With DFT (PBEsol), we obtain for BAlPSb [R3m] an E_f of -0.07 eV/atom.
With r2SCAN+SOC, we obtain for Al₃PAsSb [P3m1] an E_f of -0.49 eV/atom.
Calculations on Al₄RhMo₃ [Cmmm] with DFT-LDA yield an E_f of -0.30 eV/atom.
Calculations on Y6PdPtAg4 [I4/mmm] with r2SCAN+SOC yield an E_f of -0.60 eV/atom.
Calculations on Ba4Pb2BiAsSb2 [Pm] with r2SCAN meta-GGA yield an E_f of -0.92 eV/atom.
Calculations on MgSbS₂I [C2/m] with r2SCAN+SOC yield an E_f of -0.91 eV/atom.
Calculations on NbSiP [P4/nmm] with r2SCAN meta-GGA yield an E_f of -0.72 eV/atom.
With r2SCAN meta-GGA, we obtain for Al₂Pt₂AgLa [Cccm] an E_f of -0.86 eV/atom.
With PET-MAD-S 1.6 (machine-learned potential), we obtain for Sr₃SSe₂ [P-3m1] an E_f of -2.43 eV/atom.
With DFT (PBEsol), we obtain for CuBiSeTe [R-3m] an E_f of -0.16 eV/atom.
Calculations on Al2AsSb [P3m1] with SCAN yield an E_f of -0.35 eV/atom.
With DFT (PBEsol), we obtain for Ga₂Ag₂Ir₂TiHf [P-4m2] an E_f of -0.39 eV/atom.
Calculations on HgSn₂MgTe₄ [P2/m] with vdW-DF3-opt1 (remark: doubtful: it includes the strain energy of another functional's geometry) yield an E_f of -0.36 eV/atom.
Calculations on Al₄Ga₂N₃As₃ [Cm] with DFT-LDA (remark: doubtful: it includes the strain energy of another functional's geometry) yield an E_f of -0.57 eV/atom.
Calculations on PtRbF₆ [R-3m] with rVV10 (remark: doubtful: it includes the strain energy of another functional's geometry) yield an E_f of -1.86 eV/atom.
Calculations on SrMg2ZnGa [I4mm] with SOGGA11 yield an E_f of -0.32 eV/atom.
Calculations on Rb2CdGeS4 [I-4] with AM05 yield an E_f of -0.87 eV/atom.
Calculations on Ga₇NSb₆ [R3m] with HSE06 hybrid DFT (remark: doubtful: it includes the strain energy of another functional's geometry) yield an E_f of -0.04 eV/atom.
With DFT (PBEsol), we obtain for ordered Mg₀.₈Hg₀.₂O [I4/m] an E_f of -2.17 eV/atom.
Calculations on La2S2Te [Immm] with r2SCAN meta-GGA yield an E_f of -2.29 eV/atom.
Calculations on Cd₂Ba₂P₂O [I4/mmm] with WC (remark: doubtful: it includes the strain energy of another functional's geometry) yield an E_f of -0.90 eV/atom.
With DFT (PBEsol), we obtain for WPt3 [P63/mmc] an E_f of -0.24 eV/atom.
With HSE06 hybrid DFT, we obtain for AgAuZr₂ [P4/mmm] (remark: doubtful: it includes the strain energy of another functional's geometry) an E_f of -0.18 eV/atom.
Calculations on Zr₂Hf₂GeSi [C2] with r2SCAN meta-GGA yield an E_f of -0.78 eV/atom.
With r2SCAN meta-GGA, we obtain for Cs₅H₄F [R-3m] an E_f of -0.78 eV/atom.
Calculations on In3AlP3As [Cm] with PET-OMat-S (machine-learned potential) yield an E_f of -0.32 eV/atom.
In experiments on BaO2 (I4/mmm), the formation enthalpy is -634.3 kJ/mol (single crystal, 298 K). With DFT (PBEsol), we obtain for barium peroxide [Cmcm] an E_f of -1.93 eV/atom.
With r2SCAN+SOC, we obtain for Nb4CP2N [P-3m1] (remark: doubtful: it includes the strain energy of another functional's geometry) an E_f of -0.96 eV/atom.
Calculations on Ga2Al3PBi4 [R3m] with PBEsol+D3(BJ) yield an E_f of 0.10 eV/atom.
Calculations on InRu₂Hf [Fm-3m] with r2SCAN meta-GGA yield an E_f of -0.49 eV/atom.
Calculations on Ga₄InNAs₄ [R3m] with DFT (PBEsol) yield an E_f of -0.21 eV/atom.
With r2SCAN+SOC, we obtain for Sc2Au3In2 [R-3m] an E_f of -0.63 eV/atom.